crystal & space group & case & method & surface energy [J/m2] \\
\hline
WCoB & Pnma & (112) surface, no spin & DFT (r2SCAN) & 3.49 \\
AgIn2Y (001) & I4/mmm, no. 139 & - & DFT (r2SCAN) & 0.94 \\